According to r²SCAN, tetragonal Sc5Si2As in I4/mcm has a Sc 3d orbital occupancy per atom of 1.9, a band center ε_3d − E_F of occupied Sc states of -1.63 eV, a Si 3p orbital occupancy per atom of 3.3, a band center ε_3p − E_F of occupied Si states of -2.73 eV, an As 4s orbital occupancy per atom of 1.6 and a band center ε_4s − E_F of occupied As states of -11.51 eV. At the r²SCAN level, orthorhombic YMnGa4 in Cmcm shows a Ga 4p orbital occupancy per atom of 2.1 and a band center ε_4p − E_F of occupied Ga states of -3.49 eV.